Simulation summary

InGaZnO₄ (amorphous), reaction Zn-O + H2 → Zn-H + H-O of one molecule with one Zn-O bond, at one 1.99 Å bond picked for a low product, with the attacked Zn bonded to 4 O, and the leaving O to 1 Ga, 1 Zn and 1 In at angles of 100° and 116° to the bond, with the molecule beside it, before it reacts; r2SCAN+rVV10 (remark: a learned potential made the glass; other bonds change too); q_Bader(attacked Zn): 1.33 e; AIM charge on the departing oxygen atom: -1.28 e; net Bader charge on the reacting molecule's attacking H: -0.15 e; net Bader charge on the transferring H: 0.13 e
V_Si near the interface in SiO₂/4H-SiC model 3, with SiO₂ on both polar faces, depth 3.2 Å in 4H-SiC from interface 1, Si-face (0001) 4H-SiC/SiO₂, 4-fold C-coordinated site; HSE06 (remark: one site in one model); net magnetic moment (spin only) in charge state -2: 2 μB; shortest distance between C atoms on opposite sides of the vacancy, charge state -2: 3.29 angstrom; largest atomic Hirshfeld spin population, on C, charge state -2: 0.47 μB